Simulation summary

interface between diplatinum silicide and SiGe(110)
functional: DFT-r2SCAN
interface energy: 0.473 J/m²

Fm-3m calcium fluoride (110) on a Fm-3m barium telluride (100) substrate
functional: r²SCAN+rVV10 with HSE06 band edges
valence offset (film less substrate): -5.39 eV
conduction offset (film less substrate): 2.05 eV

Pm-3m ZrRu(100) grown on P21/c hafnium oxide (11-1)
functional: r²SCAN+rVV10
remark: this method failed a lab check: work of separation
work of separation: 2.27 J/m²

LiHf3Re2 [P4/nmm, tetragonal]
functional: DFT-r2SCAN
net magnetic moment: 0.00 μB per atom

P63/mmc lanthanum(0001) deposited on Fm-3m barium fluoride (111)
functional: r²SCAN+rVV10 with HSE06 band edges
remark: this method failed a lab check: a barrier's change between two metals on one substrate
electron barrier: 1.52 eV
hole barrier: 7.31 eV

P41212 SiO2(101) on P-3m1 MgCl2(0001)
functional: r²SCAN+rVV10
work of separation: 0.533 J/m²
shortest distance across: 1.85 Å
interface dipole: 0.935 eV

HfSi2 on ZnS(001)
functional: r²SCAN with HSE06 band edges
remark: this method failed a lab check: a barrier's change between two contacts on one III–V crystal; this method failed a lab check: a barrier's change between two nitrides or other such compounds on Si or Ge
electron barrier: 1.00 eV
hole barrier: 2.36 eV

Fm-3m argon(111) on a P21/m PbTi3O7(001) substrate
functional: r²SCAN+rVV10 with HSE06 band edges
valence offset (film less substrate): -4.04 eV
conduction offset (film less substrate): 3.08 eV